formula; space group; case; method; valence band maximum below the vacuum level [eV]; measured
In2AlPAs2; Imm2; (010) surface, 6.2 Å film; HSE06@PBE; 5.42; -
rock-salt caesium bromide; Fm3̄m, cubic; (001) slab, 3.6 Å film; revPBE+D3(BJ); 5.40; CsBr (Pm-3m): ionisation energy 7.29 eV (photoelectric threshold)